Simulation summary

formula, space group, theory, calculated E_gap [eV]
Ba-Sr-Pd-Ga compound BaSrPdGa, R3m, HSEsol, 0.00